Calculated properties

Q: What does r2SCAN on r2SCAN+rVV10 geometries give for a C atom (in a molecule with no bond to the surface; bonded to H, O and 2 C) of intact adsorbed iPrOH on a-SiO2 with OH coverage of 4.1 nm⁻² (coverage 0.69 per nm²) (remark: one small patch, and a learned potential made the glass; the surface is metastable, as it has a lower form)?
A: The Bader charge on C in the ground state is 0.51 e, the final-state partial charge on C from Bader analysis, including the charge of the core hole is -0.58 e and the change in adsorbate Bader electron population from the ground state to the core-hole state (overestimates electron transfer) is 0.07.

Q: What does PBEsol ΔSCF on r2SCAN+rVV10 geometries give for a C atom (in C6H6N; bonded to N and 2 C) of the adsorbed product of the step NH2* + aniline → NHPh* + NH3 on GaN(10-10) fully covered with Ga-NH2 and N-H groups (one NH2 per top Ga, one H per top N) (coverage 1.01 per nm²) (remark: not checked against measurements; the product may have lower forms)?
A: The ΔE_B(C 1s) relative to C bound to N and 2 C in aniline(g) is -1.85 eV.